First-principles data

At the r2SCAN+rVV10 level, the (100) surface of KTl5In6Se12 (P4/nbm) shows a VBM depth below vacuum of 5.78 eV.
According to DFT (r2SCAN), Ac2 Pb1 Pd2 (P4/mbm) has a heat of formation of -0.86 eV per atom.
At the r2SCAN+rVV10 level, B7 Ir4 Li1 N7 Na1 Pb1 Pt2 Te12 (P3) shows a rigidity modulus of 24 GPa and an elastic modulus of 64 GPa.
At the r2SCAN+rVV10 level, Cs2 Sb2 Si1 (Pccn) shows a mean atomic volume of 41.2 Å³ per atom.
According to r2SCAN+D4, C6 Ga1 La1 (C2/m) (without spin polarization) has a heat of formation of -0.23 eV per atom.
At the r2SCAN+rVV10 level, Ba2 Cu2 Si2 Y1 (R-3m) shows a mean atomic volume of 27.8 Å³ per atom.
At the DFT (r2SCAN) level, C1 Si1 Ta2 (P63/mmc) (elements: metals) shows a minimum swap energy ΔE_swap over pairs of unlike atoms of 4.90 eV.
At the the study of doping limits (r2SCAN+rVV10, against HSE06's band edges) level, Ba2SrIn2Se6 (C2/m) shows a p-type pinning level E_pin − E_VBM of 0.72 eV, an n-type pinning energy below the CBM of -0.30 eV and a larger of the n-type and p-type doping limits of 0.72 eV.
According to r2SCAN+rVV10, As8 Bi22 Pb1 Se24 Tc1 (P1) has a mean atomic volume of 29.5 Å³ per atom.
According to DFT (r2SCAN), NiGe2 (nickel digermanide) (Pnnm) has a mean atomic volume of 15.3 Å³ per atom.
At the r2SCANh level, SmTiO2N (Pmc21) shows a mean atomic volume of 11.7 Å³ per atom.
According to hybrid DFT (HSE06), Tl3PS4 (Pnma) has a computed smallest valence-to-conduction band separation at the same k-point of 2.63 eV and a computed band-gap energy (incl. SOC) of 2.42 eV. As measured, Tl3PS4 (Pnma) has a band gap of 2.2 eV (from P K emission and absorption edges, error 0.3 eV, X-ray emission and absorption) and a band gap of 2.0 eV (from S K emission and absorption edges, error 0.2 eV, X-ray emission and absorption).
According to r2SCAN+rVV10, a (11-23)-oriented As4 Ga4 Hg1 Se1 surface (R3m) has a surface energy σ of 0.78 J/m2.
According to r2SCAN+rVV10, InSe (indium monoselenide) (P3m1) has a calculated density of 5.26 g/cc, a formation energy ΔEcp relative to the most competing phases of 142 meV per atom and an energy of cohesion of 3.19 eV per atom. Experimentally, InSe (phase not stated) has a density of 5560 kg/m³.
According to revTPSS, Re2 Ta3 (I4/mmm) has a computed band gap Eg of 0.00 eV.
At the HSE06+D3 level, Ba1 Cs1 Sb1 (P4/nmm) shows a heat of formation of -0.90 eV per atom.
At the DFT (r2SCAN) level, the (01-12) surface of Nd4O5Se (P-3m1) (remark: 4f levels left out) shows a VBM depth below vacuum of 4.42 eV.
At the hybrid DFT (HSE06) level, O6 Sn2 Ti1 (Pbcn) shows a net magnetization of 0.00 μ_B/atom.
According to DFT (r2SCAN), Mg2Fe3Ni9P7 (P21/m) has a bulk modulus of 165 GPa.
At the hybrid DFT (HSE06) level, Mg2 O4 Pb1 (P4122) shows a mean atomic volume of 12.2 Å³ per atom.
At the DFT (r2SCAN) level, ZrSnO4 (P2/c) shows a rigidity modulus of 79.3 GPa and an elastic modulus of 208 GPa.
At the the study of doping limits (r2SCAN, against HSE06's band edges) level, CsK7Si8 (Pa-3) shows a p-type pinning level E_pin − E_VBM of 1.04 eV, an n-type pinning energy below the CBM of 0.54 eV and a minimum of the electron and hole doping limits of 0.54 eV.
At the DFT (r2SCAN) level, B1 Rh4 Sr2 (I4/mmm) shows a net magnetization of 0.21 μ_B/atom.
According to DFT (r2SCAN), Al8 Co16 Mn7 Y1 (Fm-3m) has a heat of formation of -0.30 eV per atom.